{"compound": "Mg3CdSe4", "space_group": "P-4m2, no. 115", "method": "PBEsol", "remark": "without LO-TO splitting", "highest Γ-point phonon frequency [cm⁻¹]": 319}
{"compound": "Sc2HfInC", "space_group": "P4/mmm, no. 123", "method": "PET-OMAD-S (machine-learned potential)", "remark": "without LO-TO splitting", "highest Γ-point phonon frequency [cm⁻¹]": 529}
{"compound": "In2Ga2S3Se", "space_group": "P3m1, no. 156", "system": "pressurized to 1.5 GPa", "method": "r²SCAN+D3(BJ)", "remark": "without LO-TO splitting", "highest Γ-point phonon frequency [cm⁻¹]": 341}
{"compound": "In3N2As", "space_group": "P3m1, no. 156", "method": "HSE06", "remark": "without LO-TO splitting", "highest Γ-point phonon frequency [cm⁻¹]": 552}
{"compound": "Li3CuCl4", "space_group": "R3m", "method": "r2SCAN", "remark": "without LO-TO splitting", "highest Γ-point phonon frequency [cm⁻¹]": 417}
{"compound": "WIn2PO8", "space_group": "Cmmm, no. 65", "method": "r2SCAN", "remark": "without LO-TO splitting", "highest Γ-point phonon frequency [cm⁻¹]": 863}
{"compound": "Fr2CsAgF6", "space_group": "Fm-3m", "method": "PBEsol", "remark": "without LO-TO splitting", "highest Γ-point phonon frequency [cm⁻¹]": 421}
{"compound": "wurtzite-kesterite Ag2ZnSnS4", "method": "PBEsol", "remark": "without LO-TO splitting", "highest Γ-point phonon frequency [cm⁻¹]": 342}
{"compound": "Al2BiSe", "space_group": "R-3m, no. 166", "method": "PBEsol", "remark": "without LO-TO splitting", "highest Γ-point phonon frequency [cm⁻¹]": 253}
{"compound": "NaSr2LaSe4", "space_group": "P2/m, no. 10", "method": "r2SCAN", "remark": "without LO-TO splitting", "highest Γ-point phonon frequency [cm⁻¹]": 179}
{"compound": "Hg5S2SeTe2", "space_group": "C2/m, no. 12", "system": "lattice fixed to that of Sn5S2SeTe2", "method": "PBEsol", "remark": "without LO-TO splitting", "highest Γ-point phonon frequency [cm⁻¹]": 199}
{"compound": "Ba2As", "space_group": "I4/mmm, no. 139", "system": "+3% (100) biaxial strain", "method": "HSE03", "remark": "without LO-TO splitting", "highest Γ-point phonon frequency [cm⁻¹]": 122}
{"compound": "Zn3SnS4", "space_group": "P4/mmm, no. 123", "method": "HISS", "remark": "without LO-TO splitting", "highest Γ-point phonon frequency [cm⁻¹]": 314}
{"compound": "LaCoNiP2", "space_group": "I-4m2, no. 119", "method": "PBEsol", "remark": "without LO-TO splitting", "highest Γ-point phonon frequency [cm⁻¹]": 352}
{"compound": "AgCuIn2Bi2", "space_group": "F222, no. 22", "method": "PET-MAD-S 1.6 (machine-learned potential)", "remark": "without LO-TO splitting", "highest Γ-point phonon frequency [cm⁻¹]": 133}
{"compound": "PtNiSi4", "space_group": "R-3m", "method": "PBEsol", "remark": "without LO-TO splitting", "highest Γ-point phonon frequency [cm⁻¹]": 369}
{"compound": "In2BNP2", "space_group": "Cm", "method": "r2SCAN", "remark": "without LO-TO splitting", "highest Γ-point phonon frequency [cm⁻¹]": 923}
{"compound": "Hf2SnS4Se2", "space_group": "Cm, no. 8", "method": "rVV10", "remark": "without LO-TO splitting", "highest Γ-point phonon frequency [cm⁻¹]": 306}
{"compound": "Hf2CrN", "space_group": "P6_3/mmc, no. 194", "method": "MACE-MPA-0 (machine-learned potential)", "remark": "not the ground state; without LO-TO splitting", "highest Γ-point phonon frequency [cm⁻¹]": 391}
{"compound": "Na2AgBr3", "space_group": "Immm", "method": "PBEsol", "remark": "without LO-TO splitting", "highest Γ-point phonon frequency [cm⁻¹]": 164}
{"compound": "LaGe", "space_group": "Pnma, no. 62", "method": "PET-OMAD-S (machine-learned potential)", "remark": "without LO-TO splitting", "highest Γ-point phonon frequency [cm⁻¹]": 159}
{"compound": "MgSnTeO6", "space_group": "P312, no. 149", "method": "MACE-MPA-0 (machine-learned potential)", "remark": "without LO-TO splitting", "highest Γ-point phonon frequency [cm⁻¹]": 631}
{"compound": "Co2C", "space_group": "Pnnm, no. 58", "system": "ε_biax = -2.25% in the (001) plane, all other strains zero", "method": "r2SCAN", "remark": "without LO-TO splitting", "highest Γ-point phonon frequency [cm⁻¹]": 746}
{"compound": "MoSiGe", "space_group": "P3212", "method": "LDA", "remark": "without LO-TO splitting", "highest Γ-point phonon frequency [cm⁻¹]": 361}
{"compound": "InGaAl2N4", "space_group": "Pmm2, no. 25", "method": "PBEsol", "remark": "without LO-TO splitting", "highest Γ-point phonon frequency [cm⁻¹]": 702}
{"compound": "K2AgRhH6", "space_group": "P-3m1, no. 164", "system": "lattice fixed to that of Rb2AgRhH6", "method": "HISS", "remark": "without LO-TO splitting", "highest Γ-point phonon frequency [cm⁻¹]": 1880}
{"compound": "Hf3Co2In3", "space_group": "P-62m", "method": "r2SCAN", "remark": "without LO-TO splitting", "highest Γ-point phonon frequency [cm⁻¹]": 211}
{"compound": "Hg2InAlI4", "space_group": "P1, no. 1", "method": "PBEsol", "remark": "without LO-TO splitting", "highest Γ-point phonon frequency [cm⁻¹]": 335}
{"compound": "GeSbSe3", "space_group": "R-3, no. 148", "method": "LDA", "remark": "without LO-TO splitting", "highest Γ-point phonon frequency [cm⁻¹]": 314}
{"compound": "Al2PSb", "space_group": "R3m, no. 160", "system": "uniaxial strain ∥ [0001]: +1.5%", "method": "MACE-MPA-0 (machine-learned potential)", "remark": "without LO-TO splitting", "highest Γ-point phonon frequency [cm⁻¹]": 409}
{"compound": "Sr2CuO3", "space_group": "Immm, no. 71", "system": "uniaxial [001] strain of +2%, laterally clamped", "method": "HSE06", "remark": "without LO-TO splitting", "highest Γ-point phonon frequency [cm⁻¹]": 515}
{"compound": "Ag8Al", "space_group": "I4/mmm", "system": "-3% biaxial strain in the (110) plane", "method": "EAM (force field)", "remark": "without LO-TO splitting", "highest Γ-point phonon frequency [cm⁻¹]": 240}